| formula | symmetry | system | theory | remark | result |
|---|---|---|---|---|---|
| CSi | P63mc | B substituting for Si at an a-type threading edge dislocation (TED), 4H stacking, [0001] line with b = 1/3⟨11-20⟩, glide on (1-100), lowest-energy reconstruction found for the core, single defect per 10.1 Å length of dislocation | HSE06 on r²SCAN geometries | the same calculation in r2SCAN missed its lab check in Si; the core shifts or is rebuilt, so it depends on the defects' spacing; may not be converged with the cell's size; a better reconstructed core would probably bind less | binding energy to the dislocation (positive if they attract, charge -1) 2.39 eV; binding energy to the dislocation (positive if they attract, charge 0) 3.60 eV |
| the reaction Co(tmeda)Cl2* + SiI3* → Co(tmeda)Cl* + SiClI3* on Co/Si-terminated CoSi2(110) | - | tmeda: tetramethylethylenediamine | harmonic transition-state theory on r²SCAN+rVV10//rev-vdW-DF2 | the same calculation in rev-vdW-DF2 missed its lab check on barriers; close to its periodic image, so may depend on the cell's size; only an estimate, as no saddle converged | log10 of the forward rate constant in s⁻¹ (200 °C, per site at unit coverages) 7.0; log10 of the forward rate constant in s⁻¹ (300 °C, per site at unit coverages) 8.2; log10 of the forward rate constant in s⁻¹ (400 °C, per site at unit coverages) 9.0; log10 of the backward rate constant in s⁻¹ (300 °C, per site at unit coverages) 13.1 |
| a-InGaZnO4 (cooling rate 3 K/ps) | - | Zn atom (bonded to 5 O; 3.18 Å from the defect) at an O vacancy (charge +2; the missing O was bonded to 2 In and 1 Ga; nearest metals Ga at 2.3 Å, In at 2.5 Å, Zn at 2.6 Å, In at 2.9 Å and Zn at 3.2 Å) | r²SCAN | not checked against measurements; a learned potential made the glass; includes a lasting rearrangement of the glass; without the cell's charged background, about 0.2 eV higher per unit of positive charge; with the core hole its sign may differ | initial-state Zn 1s binding-energy shift (relative to its element's mean in the defect-free film) 0.33 eV; initial-state Zn 1s binding-energy shift (relative to the same atom without the defect) -0.04 eV |
| the transition state of the gas-phase protolysis WH2Cp2 + (CH3)3CNH2 → WH((CH3)3CNH)Cp2 + H2 | - | singlet path | ωB97X-D3(BJ) | - | magnitude of the imaginary frequency 543 cm-1; W-H distance (additional bond between the two reactants) 2.50 Å; W-H Mayer bond order (additional bond between the two reactants) 0.14; total Hirshfeld charge on the first reactant's atoms -0.14 e |
| the second transition state in the aqueous cleavage of the Si-O bond of Si(OH)3-OSi(CH3)3 (a cluster model of a silylated oxide or low-k film) by HF2⁻ | - | 3 further explicit waters, etchant at 1 mol/L, associative path; at this point: Si-O breaks | ωB97M-V/SMD//B3LYP-D4 | - | Si-O Wiberg bond order (bond to the leaving group) 0.22; intrinsic atomic orbital charge on the central Si 1.94 e; intrinsic atomic orbital charge on the leaving O -0.85 e |
| the reactant complex of the gas-phase reaction Mo(MeCp)(CO)(NO) + SiH(OSiH3)3 → MoH(Si(OSiH3)3)(MeCp)(CO)(NO) | - | singlet; second reactant: a molecular model of a hydride; surface modeled: silica | ωB97X-D3(BJ) | - | entropy at 298 K and 1 bar relative to the separated reactants -206.5 J/(mol K); Mo-Si distance (additional bond between the two reactants) 2.47 Å; Mo-Si Mayer bond order (additional bond between the two reactants) 0.75; Mo-H distance (additional bond between the two reactants) 1.73 Å; Mo-H Mayer bond order (additional bond between the two reactants) 0.62; total Hirshfeld charge on the first reactant's atoms 0.23 e |
| zinc-blende ZnS | F-43m | N migration by the interstitial mechanism, path: the lowest for long-range travel, charge -1 | HSE | a rival form or path lies close; not checked against measurements | migration volume (positive if pressure raises the barrier) 0.8 Å³; slope of the migration barrier with tensile biaxial strain in the (001) plane (minimum over orientations) -77 meV/%; slope of the migration barrier with tensile biaxial strain in the (001) plane (maximum over orientations) 47 meV/%; slope of the migration barrier with tensile strain under uniaxial stress along [110] (minimum over orientations) -50 meV/%; slope of the migration barrier with tensile strain under uniaxial stress along [110] (maximum over orientations) 46 meV/% |
| amorphous phase of In-Ga-Zn-O with 1:3:6 cation stoichiometry | - | O atom (of a hydroxyl; neighbours Zn at 2.02 Å (which has 4 O), Ga at 2.10 Å (5 O), Zn at 2.28 Å (3 O); H at 0.967 Å; 0.97 Å from the defect) at interstitial H (charge -1; as a hydroxyl; nearest metals Zn at 2.3 Å, Zn at 2.5 Å, Ga at 2.6 Å, Ga at 2.6 Å and Zn at 2.7 Å) | r²SCAN | such values missed their lab check; a learned potential made the glass; it may ionize in a larger cell; metals trap two of the electrons, and in HSE06 such forms are almost never as stable as charge +1 | quadrupole coupling C_Q of ¹⁷O -6.29 MHz; field-gradient asymmetry η 0.18 |
| reaction Si2H6* → 2 SiH3* on Co/Si-terminated CoSi(100) precovered with 1.9 (EtCp) per nm² | - | simulation cell of 1.56 nm² in the surface plane | RPBE//rev-vdW-DF2 | it may split as it lands; the barrier may be too high, as the path starts above the reactants' lowest state; a lower path, on which other bonds change too, may exist | activation barrier from the adsorbed reactant 0.96 eV |
| amorphous indium gallium oxide with an atomic In:Ga ratio of 1:5 | - | O atom (neighbours Ga at 1.79 Å (which has 3 O), Ga at 2.07 Å (5 O), In at 2.13 Å (4 O); 2.61 Å from the defect) at an O vacancy with one H 3.9 Å away (charge 0; as H on metal; the missing O was bonded to 1 In and 2 Ga; the metals nearest to the vacant site are Ga at 1.8 Å, In at 1.8 Å, Ga at 2.3 Å, In at 3.3 Å and Ga at 3.5 Å) | r²SCAN | a learned potential made the glass; this form is never the stable one in HSE06 | net s spin on the atom (in its PAW sphere) 0.002 electrons; net p spin on the atom (in its PAW sphere) 0.065 electrons |
| gas-phase oxidative addition Ru(C2H5)Cp(CO) + HBr → RuH(C2H5)CpBr(CO) | - | - | r²SCAN-D4//ωB97X-D3(BJ) | the same calculation in ωB97M-V missed its lab check on activation energies | activation enthalpy at 298 K (from separated reactants, singlet path) 22.7 kJ/mol |
| amorphous In-Ga-Zn oxide (In:Ga:Zn = 1:2:1) | - | O atom (neighbours Ga at 1.82 Å (which has 4 O), In at 2.11 Å (5 O), In at 2.18 Å (5 O); 3.09 Å from the defect) at an O vacancy (charge 0; the missing O was bonded to 2 In and 1 Ga; nearest metals Zn at 1.5 Å, Ga at 1.8 Å, In at 2.2 Å, In at 2.4 Å and In at 3.7 Å), 1 eV broadening, energy scale calibrated to ZnO's measured peak | r²SCAN with half a core hole | such values missed their lab check; a learned potential made the glass | onset of the O K-edge absorption (where the cross-section reaches 0.25 Mb) 531.80 eV; centroid of the O K-edge absorption (over 528 to 548 eV) 538.43 eV; peak energy of the O K-edge absorption (1st of 2 peaks) 533.4 eV; peak energy of the O K-edge absorption (2nd of 2 peaks) 537.0 eV |